Computed values

MgNiSi (P4/nmm, no. 129); r²SCAN; density of states within about 0.2 eV of the Fermi level: 0.492 states/eV per atom
CrRh2 (P6_3/mmc, no. 194), (10-10) facet, film 9.2 angstroms in thickness; GGA-PBEsol (remark: doubtful); density of states within about 0.2 eV of the Fermi level: 1.093 states/eV per atom; spin polarisation near the Fermi level: 6.68 %; largest spin moment on one atom: 1.862 μB
Co3Ni2Ag (P-6m2), (11-20) surface, 3.8 Å film; GGA-PBEsol; density of states within about 0.2 eV of the Fermi level: 1.253 states/eV per atom; spin polarisation near the Fermi level: -74.62 %; largest spin moment on one atom: 1.954 μB
La2RhGa (P2_1/m, no. 11), (010) facet, film 7.8 angstroms in thickness; r²SCAN; density of states within about 0.2 eV of the Fermi level: 0.860 states/eV per atom
LaCoZn (P-62m, no. 189), (10-10) facet, film 18.2 angstroms in thickness; GGA-PBEsol; density of states within about 0.2 eV of the Fermi level: 0.651 states/eV per atom
CoNi2Au3Sn6 (C2/m, no. 12), (100) facet, film 19.0 angstroms in thickness; HSE03; density of states within about 0.2 eV of the Fermi level: 0.448 states/eV per atom
MnFe2Ni3 (C2/m), (100) surface, 14.9 Å film; SOGGA; density of states within about 0.2 eV of the Fermi level: 1.179 states/eV per atom; spin polarisation near the Fermi level: -59.35 %; largest spin moment on one atom: 3.199 μB
Mg4IrCu2 (R-3m, no. 166), (0001) facet, film 14.1 angstroms in thickness; LDA; density of states within about 0.2 eV of the Fermi level: 0.563 states/eV per atom
AgCu4 (P4/nmm, no. 129), (100) facet, film 10.8 angstroms in thickness; r²SCAN (remark: doubtful: this method may have relaxed the cell to another structure than the given one); density of states within about 0.2 eV of the Fermi level: 0.276 states/eV per atom
Ag4Cu, (0001) surface slab, ~11 Å slab cut parallel to {111} of the cubic parent structure, with Li occupying the outermost Ag sites; GGA-PBEsol; density of states within about 0.2 eV of the Fermi level: 0.384 states/eV per atom
TiAg2 (P6/mmm, no. 191); rev-vdW-DF2; density of states within about 0.2 eV of the Fermi level: 0.876 states/eV per atom; mean Fermi velocity: 3.710 10⁵ m/s
Ti4Mo3 (C2/m, no. 12); r²SCAN; density of states within about 0.2 eV of the Fermi level: 1.224 states/eV per atom
Be4B (tetraberyllium boride) (P4/nmm, no. 129), (100) facet, film 6.7 angstroms in thickness; rev-vdW-DF2; density of states within about 0.2 eV of the Fermi level: 0.188 states/eV per atom
Pd6Zn2B, (111) surface slab, approximately 9 Å thick, indexed in the ordered unit cell, with Pt on the outermost Pd sites; r²SCAN (remark: doubtful); density of states within about 0.2 eV of the Fermi level: 0.439 states/eV per atom
Mg5Y (P4/mmm), (101) surface, 16.7 Å film; LDA (remark: doubtful); density of states within about 0.2 eV of the Fermi level: 0.744 states/eV per atom
YScIr (Pnma, no. 62), (001) facet, film 17.1 angstroms in thickness; r²SCAN; density of states within about 0.2 eV of the Fermi level: 0.850 states/eV per atom